DFT results

compound; symmetry; functional; remark; result
InAlO3; R-3; r²SCAN; -; direction-averaged hole mass mh (harmonic mean) 2.177 mₑ
Sn3S2Te4; P3m1; rVV10; -; "calculated density 5.904 g cm⁻³; average distance from each atom to its closest neighbor 2.949 angstrom; length of lattice vector a 4.231 angstrom; c-axis length 16.88 angstrom; average distance from the Sn site to the atoms in its nearest-neighbour shell 2.942 angstrom"
RbCl2; No. 139; r²SCAN; -; static dielectric constant κ 9
ordered PbHg2S0.5Te2.5; No. 156; AM05; doubtful: it includes the strain energy of another functional's geometry; formation energy from the elements -0.1 eV/atom